Computed values

[r2SCAN] BaSi2 (space group P6/mmm, #191), uniaxial [1-100] strain of +1%: near-Fermi-level density of states (DOS, window half-width ≈ 0.2 eV) = 0.586 states/eV per atom